HgZnSSe [R3m] by PBEsol => lattice parameter along the a axis 4.069 angstrom, unit-cell edge length c 19.96 angstrom, ρ 6.560 g/cm^3, mean NN distance 2.404 angstrom, shortest nearest-neighbor distance 2.305 angstrom
ScAl [R-3m] by PBEsol => lattice parameter along the a axis 4.732 angstrom, unit-cell edge length c 5.796 angstrom, ρ 3.189 g/cm^3, mean NN distance 2.898 angstrom, mean separation ⟨d⟩ between scandium and its 8 closest neighbors 2.898 angstrom
rutile VO2 by PBE => lattice parameter along the a axis 4.580 angstrom, unit-cell edge length c 2.839 angstrom, ρ 4.626 g/cm^3, mean NN distance 1.921 angstrom, shortest nearest-neighbor distance 1.921 angstrom; vs experimental value: a = 4.55 Å (C4 (rutile) type), density = 4.65 g/cm³ (C4 (rutile type))
CeLaTe6 [Amm2] by PBE+D3(BJ) => lattice parameter along the a axis 4.378 angstrom, b 4.367 angstrom, unit-cell edge length c 25.53 angstrom, ρ 7.110 g/cm^3, mean NN distance 3.159 angstrom, average layer-to-layer distance 12.76 angstrom
TiTa3Al2C2 [P3m1], N substituting for C (next to 6 Ta), 1 in 8 by r2SCAN => lattice parameter along the a axis 3.061 angstrom, unit-cell edge length c 13.91 angstrom, average nearest-neighbor distance at the 6-coordinate dopant site 2.175 angstrom, ΔV_atom/V_atom -0.361 %
TiPtSe2Te2, Cl_Te center (next to 3 Ti) in a sheet, 1/8 substitution by PBEsol => lattice parameter along the a axis 3.729 angstrom, thickness d from the bottommost to the topmost atom 9.119 angstrom, average nearest-neighbor distance at the 3-coordinate dopant site 2.567 angstrom, relative change in area per atom -2.625 %
Ge2Si5C5 [Cm] by r2SCAN => lattice parameter along the a axis 15.40 angstrom, b 2.959 angstrom, unit-cell edge length c 10.02 angstrom, ρ 3.075 g/cm^3, mean NN distance 1.833 angstrom, conventional unit-cell parameter β 125.1 degrees
damiaoite (PtIn2), Mg_In center, doped with 25% magnesium by PBEsol => lattice parameter along the a axis 6.328 angstrom, average nearest-neighbor distance at the 4-coordinate dopant site 2.742 angstrom, ΔV_atom/V_atom -1.498 %
Ti2SiGe [P2/m], under +1.5% of biaxial strain in the (001) plane (on the ordered crystal's own axes) by PBEsol => lattice parameter along the a axis 2.866 angstrom, b 3.828 angstrom, unit-cell edge length c 5.595 angstrom
demicheleite-(Br) (BiSBr), Ge_Bi center, 1/8 substitution by r²SCAN+D3(BJ) => lattice parameter along the a axis 8.236 angstrom, b 4.030 angstrom, unit-cell edge length c 9.868 angstrom, average nearest-neighbor distance at the 5-coordinate dopant site 2.686 angstrom, ΔV_atom/V_atom -0.568 %
GeSn3PO7 [Pmm2], widely separated impurity pair by PBE => lattice parameter along the a axis 6.331 angstrom, b 6.854 angstrom, unit-cell edge length c 7.709 angstrom, closest separation of the P atom pair 4.770 angstrom
HfC [P63mc], N_C center (site 1 of 2), doped with 6.25% nitrogen by PBE => lattice parameter along the a axis 3.659 angstrom, unit-cell edge length c 10.78 angstrom, average nearest-neighbor distance at the 4-coordinate dopant site 2.156 angstrom, ΔV_atom/V_atom -0.583 %